DFT results

Σ41 (443)[1-10] symmetric tilt grain boundary in diamond-cubic Si by HSE06 (remark: not checked against measurements) → work of separation, W_sep 2.85 J/m²
free-standing TiO2 in the rutile structure (P42/mnm, (101) slab, thickness = 6 cation layers), 2 by 1 cell, top and bottom faces each with 2 × (peroxidic O added) per 50 Å² cell by r²SCAN+rVV10 (remark: the same calculation in HSE06 missed its lab check; the k-mesh can miss a band edge) → depth of the bulk valence band maximum below the average of the two surface vacuum levels 7.37 eV
O-covered Mo(110) (0.50 ML, threefold sites, 2×1), C atom (bonded to 2 H and 2 C; C-C 1.52 Å) of intact adsorbed BuSH, surface concentration Γ = 0.89 nm⁻² by r²SCAN on r²SCAN+rVV10 geometries (remark: at best metastable, as a reacted form is lower; the hole is probably overscreened in this small cell) → final-state partial charge on C from Bader analysis, including the charge of the core hole -1.08 e, adsorbate's uptake of Bader electrons in response to core ionisation (overstates the charge transfer) 0.30
CF3CHO adsorbed on Ir(111) by detailed balance with unit sticking on r²SCAN+rVV10//rev-vdW-DF2 (remark: the same calculation in rev-vdW-DF2 missed its lab check on binding energies) → base-10 logarithm of the desorption rate constant in s⁻¹ at 200 °C 3.2, base-10 logarithm of the desorption rate constant in s⁻¹ at 300 °C 5.8, base-10 logarithm of the desorption rate constant in s⁻¹ at 400 °C 7.6
amorphous SiO2 with 4.1 OH per nm², N atom (in a molecule with no bond to the surface; bonded to 2 C and Zr; accepting an H bond from O; one of 4 alike) of intact adsorbed Zr(NEtMe)4, coverage 0.69 per nm² by r²SCAN on r²SCAN+rVV10 geometries (remark: one small patch, and a learned potential made the glass; the surface is metastable, as it has a lower form; at best metastable, as a reacted form is lower) → ground-state partial charge on N from Bader analysis -1.32 e, final-state partial charge on N from Bader analysis, including the charge of the core hole -1.22 e, adsorbate's uptake of Bader electrons in response to core ionisation (overstates the charge transfer) 0.11, max–min spread in initial-state N 1s chemical shifts among like atoms 0.16 eV
In-Ga-Zn oxide (amorphous, 1:1:4 metal atomic ratio), Ga atom (bonded to 4 O at 1.79 to 1.86 Å), pristine, quenched model 4 by r²SCAN with semicore states (remark: such values missed their lab check; a learned potential made the glass) → C_Q (e²qQ/h) of ⁷¹Ga 14.4 MHz
AsH3–graphene adsorption complex (freestanding sheet), molecularly adsorbed at 0.77 per nm² by r²SCAN+rVV10 (remark: not checked against measurements) → electronic adsorption energy ΔE_ads, exothermic negative -0.20 eV
electron-induced loss of a singly charged chlorine cation from gas-phase Ti(SiCl3)Cl3 leaving neutral Ti(SiCl3)Cl2 and 2 free electrons by PBE0-D3(BJ)//ωB97X-D3(BJ) (remark: not checked against measurements) → 0 K thermochemical limit for the reaction 16.66 eV
glassy MgSiO3, reaction Mg-O + H2O → Mg-OH + H-O of one molecule with one Mg-O bond, one representative bond of length 1.99 Å between the attacked Mg (bound to 5 O) and the departing O (bound to 1 Si and 2 Mg, at 121° and 145° to the bond) by rev-vdW-DF2 on r²SCAN+rVV10 geometries (remark: not checked against measurements; a learned potential made the glass; other bonds change too; the search is unsure in glasses with a metal) → initial-state energy (molecule next to the bond) referenced to the free gas and the bare glass -0.24 eV
amorphous In-Ga oxide (In:Ga = 1:1), O atom (bonded to 1 In and 2 Ga; 3.22 Å from the defect) at an O vacancy holding two H (charge +2; as one H on metal and a hydroxyl; the missing O was bonded to 1 In and 2 Ga; nearest metals In at 2.0 Å, Ga at 2.2 Å, Ga at 2.2 Å, Ga at 3.2 Å and In at 3.3 Å) by LAK on r²SCAN geometries (remark: such values missed their lab check; a learned potential made the glass; the structure isn't a minimum in HSE06) → ¹⁷O quadrupolar coupling constant C_Q 5.06 MHz
isolated N adatom on the bare AlN(10-10) surface by r²SCAN+rVV10 (remark: not checked against measurements) → atomic adsorption energy with respect to the isolated atom (negative means binding) -2.540 eV
single Ag atom on unsupported monolayer hexagonal BN with one B vacancy at 2% equibiaxial tensile strain, relaxed adsorption geometry by r²SCAN+rVV10 (remark: this method missed its lab check) → out-of-plane distance from the centre plane of the sheet 1.35 Å
substitutional Fe–Se vacancy complex, with Fe at the W site, in freestanding monolayer 2H-WSe2 by HSE06 (remark: not checked against measurements) → binding energy E_b (positive = bound) for neutral pair from neutral constituents 0.89 eV
a 4-atom Ta cluster on bare θ-TaN(0001), ending in Ta, unreacted with the surface by PBEsol (remark: the same calculation in r2SCAN+rVV10 missed its lab check) → energy of the heaped or upright form less the flat-lying form 1.58 eV
thermal ALD of Rh on Rh(211) from Rh(CH2CHCH2)(CO)2, then HCOOH, doses: 10 Pa for 2 s then 100 Pa for 10 s, with 5 s purges by a mean-field microkinetic model on r²SCAN+rVV10//rev-vdW-DF2 (worse than guessing on published processes) (remark: this model missed its lab check; every site acts as a step edge in the model; the precursor already loosens a ligand as it lands; the model has no sink for the precursor's carbon, so any that stays limits growth; the slab's lower magnetic state isn't used; self-limited growth) → net Rh atom uptake per ALD cycle at 400 °C 13 atoms/nm²
N segregant at the Σ3 (111)[1-10] STGB in bcc W, solute coverage of one atom per 0.70 nm² by PBEsol (remark: the same calculation in r2SCAN missed its lab check) → energy change on moving the solute from an interstitial site in bulk W to the most stable segregation site -3.17 eV
melt-quenched amorphous InGaZnO4 (quench rate 3 K/ps), Ga atom (bonded to 4 O; 3.21 Å from the defect) at interstitial H (charge -1; as a hydroxyl; nearest metals Ga at 2.4 Å, In at 2.7 Å, Ga at 2.7 Å, In at 2.9 Å and Ga at 3.2 Å) by HSE06 on r²SCAN geometries (remark: such values missed their lab check; a learned potential made the glass; it may ionize in a larger cell; metals trap two of the electrons, and in HSE06 such forms are almost never as stable as charge +1) → C_Q (e²qQ/h) of ⁷¹Ga 12.3 MHz
fcc Cu(001) / Al-terminated L12 Al3Sc(001) junction, bottom-to-top order, 13:5 surface-cell match, maximum strain 0.1%, 15° twist between close-packed rows of successive crystals by r²SCAN + Landauer transport (remark: this method missed its lab check on sharp joins of pure metals; an idealized interface) → specific resistance (resistance × area) 1.73 fΩ m², average reflection probability R for electrons incident from the lower Cu side 70.2 %, mean R for electrons entering the interface from the upper Al3Sc 43.2 %, area-normalised Landauer conductance, G/A 0.3279 ×10¹⁵ S/m²
SiH4 on clean monoclinic HfO2(-111), coverage 0.76 per nm², reacted: split into SiH3 (on O) and H (on Hf), 1 Si-H bond opened by ωB97M-V//r²SCAN+rVV10 (remark: not checked against measurements; other products may be lower) → adsorption energy of the reacted state relative to the gas-phase molecule (negative if exothermic) -1.03 eV
the reaction CH3N(C)CH2CNCH* → CH3N(C)CH2CNC* + H* on Ni(111) by RPBE//rev-vdW-DF2 → barrier height from the adsorbed reactant to the transition state 0.56 eV
the gas-phase dissociative electron attachment e⁻ + SO2(OH) → SO2 + OH⁻ by CCSD(T)//ωB97X-D3(BJ) (remark: not checked against measurements) → 0 K thermochemical limit for the reaction -0.71 eV
organosilicate glass (SiCOH) with CH2 as a quarter of its bridges (modelled as Si32C16O48H32), reaction Si-O + HBr → Si-Br + H-O of one molecule with one Si-O bond, at one 1.64 Å bond picked for a low transition state, with the attacked Si bonded to 3 O and 1 C, and the leaving O to 2 Si at an angle of 135° to the bond by transition-state theory on r²SCAN+rVV10 (remark: not checked against measurements; the glass is a bond-switching model; rough, as the saddle's unstable mode wasn't resolved; no tunnelling or back reaction) → log10(A/s⁻¹) at 25 °C (ZPE term included in A) 10.9, log10 rate coefficient (s⁻¹, molecule already at the bond, 400 °C) 3.6, log10 of the reaction rate per bond in s⁻¹ at 400 °C, in equilibrium with the gas at 1 bar -3.0, log10(A/s⁻¹) at 400 °C (ZPE term included in A) 11.6, log10 rate coefficient (s⁻¹, molecule already at the bond, 900 °C) 7.2, log10 of the reaction rate per bond in s⁻¹ at 900 °C, in equilibrium with the gas at 1 bar 0.6
product-side complex on the gas-phase pathway from MoCl5 + SiH(OSiH3)3 to MoHCl4 + SiCl(OSiH3)3, doublet; second reactant: a molecular model of a hydride; surface modeled: silica by PBE0-D3(BJ)//ωB97X-D3(BJ) (remark: not checked against measurements) → ΔH(298 K) relative to separated reactants -77.1 kJ/mol
the gas-phase dissociative electron attachment e⁻ + SbOF2 → SbF2 + O⁻ by r²SCAN-D4//ωB97X-D3(BJ) (remark: not checked against measurements) → 0 K thermochemical limit for the reaction 1.85 eV
the gas-phase dissociation i-C3F7I⁺ → CF3CICF3 + F⁺, parent molecule: heptafluoro-2-iodopropane by ωB97M-V//ωB97X-D3(BJ) (remark: not checked against measurements) → ΔE_diss(0 K) 11.70 eV
otherwise H-covered Ge(110), reaction SiHCl3(g) → SiCl3* + H* (dissociative adsorption) at two bonded surface atoms (bare Ge and bare Ge), 1.36 nm² cell by rev-vdW-DF2//r²SCAN+rVV10 (remark: not checked against measurements) → E_ads before reaction (negative = bound) -0.36 eV, ΔE_rxn from the separated reactants to the product -1.21 eV
hcp Ru(0001)/fcc Al(111) interface, listed bottom to top, strain ≤ 2.2%, close-packed rows parallel by RPBE (remark: the same calculation in r2SCAN missed its lab check; an idealized interface) → Ru/Al work of adhesion, Ru lower and Al upper 4.13 J/m²
a single Ru adatom on Cu(100) with Ir in a quarter of its top layer by transition-state theory on r²SCAN+rVV10 (remark: not checked against measurements; the adatom is metastable, as it's lower once it enters or rearranges the surface; the added element's arrangement is assumed; the prefactor is assumed, and may be tenfold off) → Γ_ex per path for adatom exchange with a surface atom at 25 °C 1100 s⁻¹, Γ_ex per path for adatom exchange with a surface atom at 100 °C 91000 s⁻¹, Γ_ex per path for adatom exchange with a surface atom at 250 °C 1.4e+07 s⁻¹, Γ_ex per path for adatom exchange with a surface atom at 400 °C 2.3e+08 s⁻¹
HfO2-on-SiO2 dielectric stack on the (001) surface of silicon, Si atom (bonded to 1 H at 1.47 Å, 2 O at 1.62 to 1.63 Å and 1 Si at 2.39 Å; bonded to the added H; 0.1 Å into the amorphous SiO2 from the Si/SiO2 interface at the channel's upper face) at interstitial H (charge +1; 1.3 Å into the amorphous SiO2 from the Si/SiO2 interface at the channel's upper face) in a stack by PBEsol ΔSCF on HSE06 geometries (remark: atoms' shifts narrowly missed their lab check; one small model of the interface; the frozen core made Si's shifts 12% too large in test molecules) → defect-induced shift in the Si 2p binding energy of the same atom 0.29 eV, Si 2p ΔBE, initial-state part (with defect minus without, same atom) 0.22 eV, final-state contribution to the Si 2p core-level shift relative to the same atom without the defect 0.07 eV
tetragonal YC2 in I4/mmm, grain-boundary-free, perfectly rough surfaces (p = 0), orientationally averaged by PBEsol + a Boltzmann size-effect model (remark: not checked against measurements; its bulk resistivity comes from a calculation that missed its lab check) → thin-film resistivity at 295 K and 5 nm thickness 23.0 μΩ-cm, thin-film resistivity at 295 K and 10 nm thickness 18.0 μΩ-cm, thin-film resistivity at 295 K and 20 nm thickness 15.4 μΩ-cm, thin-film resistivity at 295 K and 50 nm thickness 13.9 μΩ-cm
In dangling bond with two P and one O back bonds near the interface between Al2O3 and In-terminated InP(001), 0.5 Å into the InP from interface 1, the upper cation-terminated (001) face of InP against Al2O3, total charge +1, reaction: In-H + H in a bond of the channel → bare In + H2 by r²SCAN + transition-state theory with a kT/h prefactor (remark: one path at one site in one model; the bonds that change differ from those named; an end point may not be fully relaxed; the path dips below its start; not checked against measurements) → lg(k_f/s⁻¹), ZPE-corrected, at 125 °C -0.3, lg(k_f/s⁻¹), ZPE-corrected, at 400 °C 5.3
perovskite polymorph of CaTiO3, film orientation: (001), biaxial strain: +1%, SG: P1, axes: pseudocubic, a ≤ b by PBEsol (remark: the same calculation in PBEsol on the r2SCAN+rVV10 structure missed its lab check) → ion-clamped dielectric constant in the a direction 6.07, high-frequency relative permittivity ε_∞ in the b direction 6.07, c-axis electronic dielectric constant 6.22